First-principles data

With r2SCAN+rVV10, we obtain for Pd(110) + 4.7 Cl/nm² (adsorbed on the bare surface) (0.86 nm² cell) (remark: from a provisional projection; its electronic state is in doubt; r2SCAN+rVV10's magnetism here may be an artefact) a mean ICOHP of the intact Pd–Pd back bonds before modification, for surface Pd bonded to 1 Cl of the added atoms of -0.99 eV and a mean ICOHP of remaining palladium–palladium back bonds after the modification at surface Pd attached to 1 added Cl of -0.89 eV.